1. Si, thallium substitutional (Tl(Si)), charge 0, spin 1/2, about C3v symmetry, nucleus: Si with 4 Si at 2.35 to 2.36 Å, 7.89 Å from the atom with the most spin, mean of 3 alike: HSE06 hybrid DFT (remark: probably depends on the cell's size; the isotropic part lacks core polarization) isotropic ²⁹Si hyperfine coupling a -2.07 MHz, axial ²⁹Si hyperfine coupling b (A∥ = a + 2b) -1.66 MHz